We ran DFT-PBE on Al<sub>4</sub>SbAs<sub>2</sub>P (P-42m, no. 111) and found that its transverse speed of sound in a polycrystal is 3.292 km/s and its elastic Debye temperature is 375.4 K.

We ran PET-OMat-S (machine-learned potential) on SnCoCuAg (F-43m, no. 216) and found that its elastic constant C11 is 111.3 GPa, its elastic constant C12 is 112.2 GPa and its elastic constant C44 is 48.40 GPa.

We ran PBE+U on V<sub>2</sub>SrNaO<sub>6</sub> (P4/mmm, no. 123) and found that its formation energy is -2.59 eV per atom.

We ran PBE+D3 on BaS (P6<sub>3</sub>/mmc, no. 194) (uniaxial strain ε = +0.8% along [1-100]) and found that its lowest optical phonon at the zone centre (negative if imaginary) is 48.89 cm⁻¹.

We ran Stillinger-Weber (force field) on wurtzite CdTe (ε<sub>biax</sub> = -1% in the (0001) plane) and found that its energy relative to the unstrained cell is 1.254 meV/atom and its mean in-plane stress, positive in tension is -0.591 GPa.

We ran DFT-PBEsol on β-NaS (remark: doubtful) and found that its hole mass (harmonic mean over directions) is 0.901 m_e.

We ran WC on Sc3YBN5 (R3m) (remark: doubtful: it includes the strain energy of another functional's geometry) and found that its formation energy is -1.50 eV per atom.

We ran revPBE on a 2D sheet of SnTiS<sub>4</sub> (uniaxial strain of +3% parallel to the shortest primitive vector) and found that its computed band gap is 0.21 eV.

When dolomite-type SrB<sub>2</sub>SnO<sub>6</sub> (ε<sub>biax</sub> = +2% in the (0001) plane) is calculated with DFT-PBE (remark: without LO-TO splitting), the highest zone-center phonon frequency is 1167 cm⁻¹.

We ran rSCAN on Pb3CdS4 (Pmmm) and found that its computed band gap is 0.33 eV.

When GaIn<sub>3</sub>Se<sub>2</sub>S<sub>2</sub> (R3m, no. 160) (+3% equibiaxial strain in (0001), other strain components zero) is calculated with PBE+D3(BJ), the mean distance to the nearest neighbour is 2.587 Å, the shortest distance from Ga to its first shell of neighbours is 2.480 Å and the longest distance from Ga to its first shell of neighbours is 2.643 Å.

When A15 Mo3Si (Pm-3n) (+4.5% shear strain between [110] and [001]) is calculated with DFT-PBEsol, the energy relative to the unstrained cell is 10.93 meV/atom and the shear stress is 5.387 GPa.

We ran HSE03 on GaTlZnO<sub>4</sub> (R3m, no. 160) (uniaxial strain ε = +1% along [11-20]) and found that its computed smallest direct gap is 1.534 eV.

We ran DFT-PBEsol on HFeS<sub>2</sub> (Cmcm, no. 63) (at 6 GPa) (remark: doubtful) and found that its lattice constant a is 3.267 Å, its lattice constant b is 14.47 Å, its lattice constant c is 4.306 Å, its density is 3.946 g/cm³, its mean distance to the nearest neighbour is 1.886 Å and its shortest distance from H to its first shell of neighbours is 1.597 Å.

When HgMoTa<sub>2</sub> (Fm-3m, no. 225) is calculated with DFT (LDA), the formation energy is 0.27 eV per atom.

When NiZrSi<sub>2</sub> (P4/mmm, no. 123) is calculated with PET-OMat-S (machine-learned potential), the shear modulus (Hill average) is 55.10 GPa, the Young's modulus (Hill average) is 144.8 GPa, the elastic constant C11 is 178.6 GPa, the elastic constant C12 is 114.8 GPa, the elastic constant C13 is 92.33 GPa and the elastic constant C33 is 211.0 GPa.

When unstrained Ga2O3 (C2/m) is measured, the band gap is 4.9 eV (direct). We ran DFT-PBEsol on β-Ga2O3 (C2/m) (+4.5% biaxial strain in the (001) plane, other dimensions held) and found that its computed band gap is 1.45 eV.

When Ge3Si5C4 (Pm) (-1.6% biaxial strain in the (100) plane) is calculated with DFT (LDA), the density of states within about 0.4 eV of the Fermi level is 0.178 states/eV per atom.

We ran DFT-PBE on cubic BN (uniaxial strain ε = -2.4% along [110]) and found that its energy relative to the unstrained cell is 9.982 meV/atom and its uniaxial stress, positive in tension is -22.75 GPa.

When In<sub>2</sub>GaY<sub>2</sub>As (Amm2, no. 38) (at 1.5 GPa) is calculated with LAK, the density of states within about 0.2 eV of the Fermi level is 0.286 states/eV per atom.

When AsF<sub>5</sub> (I4/m, no. 87) (+1% equibiaxial strain in (001), other strain components zero) is calculated with HSE06@PBE, the computed smallest direct gap is 5.888 eV.

We ran DFT-PBEsol on ordered CdS<sub>0.5</sub>Te<sub>0.5</sub> (Cm, no. 8) and found that its formation energy is -0.46 eV per atom.

When PbHfSrBaO<sub>6</sub> (Pmm2, no. 25) is calculated with DFT-HSE06, the computed band gap is 2.79 eV.

We ran GFN1-xTB (tight binding) on Nb2WMoS8 (Pmm2) (+1% biaxial strain in the (010) plane) (remark: doubtful: it relaxed to a cell whose proportions differ from the given one's by over 8%) and found that its computed band gap is 0.00 eV.